DFT results

Cu$_{2}$O (111) surface, no adsorbates, reaction Cu* + HCOOH(g) → Cu vacancy holding 1 H + Cu(HCOO)(g) at a top Cu atom (originally bonded to 1 O), 1.24 nm² cell | RPBE//r2SCAN+rVV10 (remark: r2SCAN+rVV10 missed its lab check on which materials etch; its electronic state is in doubt) | overall reaction energy per atom removed 1.52 eV